First-principles data

amorphous In-Zn oxide (In:Zn = 5:1), O atom (bonded to 3 In and 1 Zn; 3.31 Å from the defect) at an O vacancy (charge +2; the missing O was bonded to 4 In; nearest metals In at 2.3 Å, In at 2.7 Å, In at 2.7 Å, In at 2.9 Å and In at 3.5 Å); r²SCAN (remark: such values missed their lab check; a learned potential made the glass; includes a lasting rearrangement of the glass); ¹⁷O quadrupole coupling C_Q (eQV_zz/h) 3.35 MHz; EFG asymmetry parameter η 0.05
In-Ga-Zn oxide (amorphous, 1:4:1 metal atomic ratio), O atom (neighbours Ga at 1.80 Å (which has 4 O), Zn at 1.89 Å (4 O), Zn at 1.95 Å (3 O); 2.41 Å from the defect) at an O vacancy holding one H (charge +1; as H on metal; the missing O was bonded to 1 In, 1 Ga and 1 Zn; nearest metals Ga at 2.1 Å, Zn at 2.1 Å, In at 2.7 Å, Ga at 2.7 Å and Zn at 3.1 Å); r²SCAN (remark: such values missed their lab check; a learned potential made the glass; the sign means little, as η is near 1); ¹⁷O quadrupole coupling C_Q (eQV_zz/h) 4.12 MHz; EFG asymmetry parameter η 0.92
a-In-Ga-O (cation ratio In:Ga = 1:5), O atom (bonded to 3 Ga; 3.28 Å from the defect) at interstitial H (charge +1; as a hydroxyl; nearest metals Ga at 2.5 Å, Ga at 2.6 Å, In at 2.7 Å, Ga at 3.2 Å and Ga at 3.4 Å); r²SCAN (remark: such values missed their lab check; a learned potential made the glass; includes a lasting rearrangement of the glass); ¹⁷O quadrupole coupling C_Q (eQV_zz/h) 6.13 MHz; EFG asymmetry parameter η 0.12
amorphous Ga-Zn oxide (Ga:Zn = 1:1), O atom (bonded to 2 Ga and 1 Zn; 3.55 Å from the defect) at an O vacancy (charge +2; the missing O was bonded to 1 Ga and 3 Zn; nearest metals Ga at 2.1 Å, Zn at 2.7 Å, Zn at 2.8 Å, Zn at 2.9 Å and Ga at 3.2 Å); r²SCAN (remark: such values missed their lab check; a learned potential made the glass; includes a lasting rearrangement of the glass); ¹⁷O quadrupole coupling C_Q (eQV_zz/h) 5.72 MHz; EFG asymmetry parameter η 0.64
a-In-Ga-O (cation ratio In:Ga = 2:1), O atom (bonded to 1 In and 2 Ga at 1.88 to 2.14 Å), quenched sample no. 7, free of defects; r²SCAN (remark: such values missed their lab check; a learned potential made the glass); ¹⁷O quadrupole coupling C_Q (eQV_zz/h) 5.68 MHz; EFG asymmetry parameter η 0.62
amorphous In-Ga oxide (In:Ga = 1:2), O atom (bonded to 3 Ga at 1.87 to 2.09 Å), defect-free, quenched sample 4; HSE06 on r2SCAN geometries (remark: such values missed their lab check; a learned potential made the glass); ¹⁷O quadrupole coupling C_Q (eQV_zz/h) 3.77 MHz
amorphous Ga-Zn oxide (Ga:Zn = 1:2), O atom (bonded to 4 Zn; 3.13 Å from the defect) at an O vacancy (charge +2; the missing O was bonded to 1 Ga and 2 Zn; nearest metals Zn at 2.0 Å, Ga at 2.0 Å, Zn at 2.2 Å, Ga at 3.2 Å and Zn at 3.2 Å); r²SCAN (remark: such values missed their lab check; a learned potential made the glass; includes a lasting rearrangement of the glass); ¹⁷O quadrupole coupling C_Q (eQV_zz/h) 3.15 MHz; EFG asymmetry parameter η 0.29
a-In-Zn-O (cation ratio In:Zn = 2:1), O atom (bonded to 3 In and 1 Zn; 2.71 Å from the defect) at an O vacancy (charge +2; the missing O was bonded to 2 In and 2 Zn; nearest metals Zn at 2.1 Å, In at 2.4 Å, Zn at 2.5 Å, In at 2.7 Å and In at 3.2 Å); r²SCAN (remark: such values missed their lab check; a learned potential made the glass; the sign means little, as η is near 1); ¹⁷O quadrupole coupling C_Q (eQV_zz/h) 2.67 MHz; EFG asymmetry parameter η 0.94
In-Ga-Zn oxide (amorphous, 2:1:3 metal atomic ratio), O atom (neighbours Zn at 1.89 Å (which has 4 O), Zn at 1.92 Å (4 O), In at 2.15 Å (5 O); 3.09 Å from the defect) at an O vacancy holding one H (charge -1; as H on metal; the missing O was bonded to 2 In and 2 Zn; nearest metals In at 2.2 Å, In at 2.3 Å, Zn at 2.4 Å, Ga at 2.9 Å and Zn at 3.0 Å); HSE06 on r2SCAN geometries (remark: such values missed their lab check; a learned potential made the glass; it may ionize in a larger cell; metals trap two of the electrons, and in HSE06 such forms are almost never as stable as charge +1); ¹⁷O quadrupole coupling C_Q (eQV_zz/h) 5.35 MHz; EFG asymmetry parameter η 0.39
amorphous In-Ga-Zn oxide (In:Ga:Zn = 1:1:2), O atom (bonded to 2 In and 2 Zn; 2.94 Å from the defect) at an O vacancy (charge +2; the missing O was bonded to 4 In; nearest metals In at 2.3 Å, In at 2.4 Å, In at 2.4 Å, Zn at 2.8 Å and In at 3.3 Å); HSE06 on r2SCAN geometries (remark: such values missed their lab check; a learned potential made the glass; includes a lasting rearrangement of the glass); ¹⁷O quadrupole coupling C_Q (eQV_zz/h) -3.17 MHz
In-Ga-Zn oxide (amorphous, 4:1:1 metal atomic ratio), O atom (bonded to 2 In and 1 Ga at 1.84 to 2.10 Å), quenched sample no. 5, free of defects; r²SCAN (remark: such values missed their lab check; a learned potential made the glass); ¹⁷O quadrupole coupling C_Q (eQV_zz/h) 6.09 MHz; EFG asymmetry parameter η 0.43
In-Ga-Zn oxide (amorphous, 3:2:1 metal atomic ratio), O atom (bonded to 3 In at 2.06 to 2.13 Å), quenched sample no. 8, free of defects; r²SCAN (remark: such values missed their lab check; a learned potential made the glass); ¹⁷O quadrupole coupling C_Q (eQV_zz/h) 4.53 MHz; EFG asymmetry parameter η 0.70
amorphous In-Ga-Zn oxide (In:Ga:Zn = 1:2:1), O atom (neighbours Ga at 1.81 Å (which has 4 O), Ga at 1.86 Å (4 O), In at 2.25 Å (4 O); 2.67 Å from the defect) at an O vacancy holding one H (charge -1; as H on metal; the missing O was bonded to 1 In, 1 Ga and 1 Zn; nearest metals Zn at 1.7 Å, Ga at 1.9 Å, In at 2.6 Å, Ga at 3.0 Å and Ga at 3.4 Å); r²SCAN (remark: such values missed their lab check; a learned potential made the glass; it may ionize in a larger cell; metals trap two of the electrons, and in HSE06 such forms are almost never as stable as charge +1); ¹⁷O quadrupole coupling C_Q (eQV_zz/h) 5.61 MHz; EFG asymmetry parameter η 0.60
In-Ga-Zn oxide (amorphous, 3:1:1 metal atomic ratio), O atom (bonded to 2 In, 1 Ga and 1 Zn; to 2 In and 1 Ga without the defect; 2.43 Å from the defect) at an O vacancy with one H 2.9 Å away (charge -1; as H on metal; the missing O was bonded to 2 In, 1 Ga and 1 Zn; the metals nearest to the vacant site are In at 1.4 Å, Ga at 1.7 Å, In at 2.5 Å, Zn at 2.5 Å and In at 3.6 Å); r²SCAN (remark: such values missed their lab check; a learned potential made the glass; metals trap two of the electrons, and in HSE06 such forms are almost never as stable as charge +1; the sign means little, as η is near 1); ¹⁷O quadrupole coupling C_Q (eQV_zz/h) 3.43 MHz; EFG asymmetry parameter η 0.94
a-In-Zn-O (cation ratio In:Zn = 1:2), O atom (bonded to 2 In and 2 Zn; 2.69 Å from the defect) at an O vacancy (charge +2; the missing O was bonded to 1 In and 3 Zn; nearest metals Zn at 2.3 Å, In at 2.4 Å, Zn at 2.8 Å, Zn at 2.9 Å and Zn at 3.0 Å); HSE06 on r2SCAN geometries (remark: such values missed their lab check; a learned potential made the glass); ¹⁷O quadrupole coupling C_Q (eQV_zz/h) -2.92 MHz
a-In-Zn-O (cation ratio In:Zn = 1:3), O atom (bonded to 2 In and 2 Zn; 3.31 Å from the defect) at interstitial H (charge -1; as a hydroxyl; nearest metals In at 2.5 Å, Zn at 2.5 Å, Zn at 2.6 Å, Zn at 2.6 Å and Zn at 2.7 Å); r²SCAN (remark: such values missed their lab check; a learned potential made the glass; it may ionize in a larger cell; metals trap two of the electrons, and in HSE06 such forms are almost never as stable as charge +1; includes a lasting rearrangement of the glass); ¹⁷O quadrupole coupling C_Q (eQV_zz/h) 2.74 MHz; EFG asymmetry parameter η 0.08